r²SCAN predicts that the V_Zr–O_i center in AlZr3 (Pm-3m) (remark: not checked against measurements) has a formation energy relative to that of O's most stable site (extreme Zr-rich limit, where a native defect costs no energy) of 1.92 eV, a formation energy relative to that of O's most stable site (extreme Al-rich limit, where a native defect costs no energy) of 1.49 eV and a formation energy relative to that of O's most stable site (chemical potentials midway between their two extremes) of 1.70 eV.